Q: What does PET-OMat-S (machine-learned potential) give for MoPt₃NiSi₇ (Pmm2)?
A: The VRH shear modulus G is 24.69 GPa, the VRH-averaged elastic modulus E is 70.26 GPa, the Poisson's ratio (Voigt–Reuss–Hill average) is 0.423, the isotropic aggregate VP is 4.751 km/s, the transverse acoustic velocity vT in polycrystalline form is 1.737 km/s and the ΘD (elastic) is 233.8 K.